formula; space group; case; functional; remark; result; experiment
orthorhombic WTa; Cmmm, no. 65; -; MACE-MPA-0 (machine-learned potential); without LO-TO splitting; top zone-centre optical mode 180 cm^-1; -
monoclinic Cr2Rb2O3F2; Cm, no. 8; -; PBE+U; -; largest local magnetic moment (spin contribution) 2.860 μB; -
cubic CaF2; -; -; r2SCAN; -; "lattice parameter along the a axis 5.451 Å; calculated density 3.201 g/cc; ⟨dNN⟩ 2.360 Å; minimum first-shell distance around Ca 2.360 Å; d_max from Ca to its first coordination shell 2.360 Å"; a = 5.46 Å (cubic), density 3.2 g/cm³ (fluorite, colorless)
tetragonal TiHf2C3; I4/mmm, no. 139; -; optB88-vdW; -; N(E) within ~0.2 eV of EF 0.136 states/eV per atom; -
hexagonal Cd4CuAs3; P-6m2, no. 187; -; PBE; -; N(E) within ~0.2 eV of EF 0.332 states/eV per atom; -
costibite (CoSbS); -; (100) plane strained biaxially by -3%, remaining dimensions unchanged; PBEsol; -; "⟨dNN⟩ 2.254 Å; minimum first-shell distance around Sb 2.397 Å; d_max from Sb to its first coordination shell 2.497 Å"; -
rhombohedral PbGeMo2Te6; R3, no. 146; ε_biax = +1% in the (0001) plane; rev-vdW-DF2; -; calculated energy band gap 0.0 eV; -
rhombohedral ordered Cd0.5Zn0.5S; R3m, no. 160; ε_biax = -1% in the (0001) plane; HSE06@PBE; -; calculated energy band gap 2.2 eV; -
trigonal GaIn2SbAs2; P3m1, no. 156; -; PET-OMAD-S (machine-learned potential); -; cell volume per atom 28 Å^3/atom; -
Al3GaO6; R3; at 12 GPa; LDA; -; cell volume per atom 8 Å^3/atom; -
orthorhombic GeSi2O6; C222, no. 21; ε_biax = +1.2% in the (100) plane; PBEsol; -; me* 0.54 m_0; -
trigonal Cd2HgSTe2; P3m1, no. 156; -; r2SCAN; -; "arithmetic mean of the Voigt and Reuss shear moduli 14.37 GPa; VRH Young's modulus 38.94 GPa; C11 67.99 GPa; C12 34.69 GPa; C13 31.00 GPa; C33 74.58 GPa"; -
1T-SnSe2; -; ε_biax = +1% in the (0001) plane; PBE+D3(BJ); -; lowest zone-centre optic mode frequency (negative when imaginary) 125.8 cm^-1; -
monoclinic ordered KCl0.5Br0.5; C2/m, no. 12; -; PET-OMAD-S (machine-learned potential); -; cell volume per atom 33 Å^3/atom; -
La2GaBO6; Fm-3m; -; PBE; doubtful: it includes the strain energy of another functional's geometry; heat of formation -2.4 eV atom⁻¹; -
monoclinic CoOsSb4; P2/m, no. 10; ε_biax = +2% in the (001) plane; SevenNet-l3i5 (machine-learned potential); -; "strain energy per atom 6.409 meV/atom; mean in-plane stress σ∥ (positive = tensile) 2.326 GPa"; -
cubic PtNi3; Fm-3m, no. 225; -; r2SCAN; -; "N(E) within ~0.2 eV of EF 1.098 states/eV per atom; average vF 3.260 10⁵ m/s; spin polarization P close to the Fermi level -71.80 %; largest local magnetic moment (spin contribution) 0.771 μB"; -
NbMoS4; -; 2D form, lattice fixed to that of MoVS4; PBEsol; -; work function φ 6.0 eV; -
α-quartz SiO2; P3_221, no. 154; ε_biax = +2.4% in the (0001) plane; PET-MAD-S 1.6 (machine-learned potential); -; "strain energy per atom 4.040 meV/atom; mean in-plane stress σ∥ (positive = tensile) 2.095 GPa"; -
hexagonal GaInSSe; P-6m2, no. 187; -; PET-OMAD-S+D3(BJ) (machine-learned potential); -; cell volume per atom 24 Å^3/atom; -
TaMoIr3Co3; Amm2; -1.5% biaxial strain in the (010) plane; PBEsol; -; "lattice parameter along the a axis 4.197 Å; lattice constant b 5.434 Å; cell length c 9.015 Å; calculated density 16.64 g/cc; ⟨dNN⟩ 2.536 Å; minimum first-shell distance around Co 2.493 Å"; -
WTaTe4; -; 2D form, ε_biax = +3% in plane; r2SCAN; -; work function φ 5.0 eV; -
Sc2InAl2N5; R3m; -; PBEsol; -; me* 0.46 m_0; -
tetragonal Cd2Mn6CN; P4/mmm, no. 123; -; PET-OMat-S (machine-learned potential); -; cell volume per atom 13 Å^3/atom; -